Calculated properties

At the HSE06 level, interstitial O near the a-ZrO2/a-Al2O3 interface (4.4 Å into the amorphous ZrO2 from interface 2, bonded to 2 O + 1 Zr at charge +2, bonded to 3 Zr at charge -2) (remark: one site in one model; this method missed its lab check) shows a (+1/0) charge transition level above the VBM of amorphous ZrO2 of 1.36 eV, a depth of the (+1/0) defect level below the conduction band edge of amorphous ZrO2 of 3.70 eV, a (+1/0) charge transition level above the VBM of amorphous Al2O3 of 0.98 eV and a depth of the (+1/0) defect level below the conduction band edge of amorphous Al2O3 of 4.46 eV.